Simulation summary

[DFT (PBE)] LaCo₂B₂ in I4/mmm, no. 139 (remark: doubtful: it includes the strain energy of another functional's geometry): E_f = -0.48 eV/atom
[DFT (PBE)] In₄NAs₃ in Pmm2, no. 25, -2% biaxial strain in the (010) plane: DOS near EF (about ±0.2 eV) = 0.049 states/eV per atom
[DFT (PBEsol)] L21 AuAgZn₂, +2.4% biaxial strain in the (001) plane: lowest optical-branch frequency at the BZ center (negative for an imaginary mode) = 90.28 cm⁻¹
[DFT (PBEsol)] Yb2Ti2O7 in Fd-3m, +3% biaxial strain in the (001) plane (remark: 4f levels left out): theoretical direct gap Eg,dir = 2.235 eV
[DFT (PBE)] Ru₂CoNiSi₈ in R3m, no. 160, at 8 GPa: V/N = 13.5 Å³/atom
[DFT (LDA)] Sc₂InN₃ in C2/m, no. 12, -2.4% biaxial strain in the (001) plane: V/N = 11.0 Å³/atom
[DFT (PBEsol)] ordered Mg₀.₄Hg₀.₆S₀.₈Se₀.₂ in R3m, no. 160: E_f = -0.73 eV/atom
[PET-OMat-S (machine-learned potential)] Mn3Co3AsP2 in P-6: lowest optical-branch frequency at the BZ center (negative for an imaginary mode) = 138.3 cm⁻¹
[HSE06@PBE] Ca₆CP₂Te in P4/mmm, no. 123: theoretical direct gap Eg,dir = 0.565 eV
[DFT (PBEsol)] KYCo₂O₆ in P4/mmm, no. 123: DOS near EF (about ±0.2 eV) = 0.664 states/eV per atom, spin polarisation of the electronic states near the Fermi level = -42.61 %, largest local spin magnetic moment μ_spin = 1.343 μ_B
[DFT (PBEsol)] RbLiTa2O6 in Fm-3m, at 2.5 GPa: V/N = 12.5 Å³/atom
[DFT (PBEsol)] Pt3CoSi4 in P21/m, +2% biaxial strain in the (010) plane: DOS near EF (about ±0.4 eV) = 0.269 states/eV per atom, strain energy per atom = 8.837 meV atom⁻¹, mean in-plane normal stress in the tension-positive convention = 4.878 GPa
[DFT (PBE)] BC₂P in P222₁, no. 17, -3.6% uniaxial strain along [100], other dimensions held: ⟨dNN⟩ = 1.690 Å, shortest C–neighbor distance in the first coordination shell = 1.637 Å, longest center-to-vertex distance in the C coordination polyhedron = 1.823 Å
[DFT (r2SCAN)] Ge₂Ga₂O₅ in P3̄m1, no. 164: CBM effective mass = 0.90 mₑ
[hybrid DFT (HSE06)] lanthanum aluminate in P3̄m1, no. 164: theoretical direct gap Eg,dir = 4.158 eV [expt.: LaAlO3 (perovskite, R-3c): band gap = 5.6 eV]
[DFT (PBE)] TaWMo2As4 in P-6m2: E_f = 0.46 eV/atom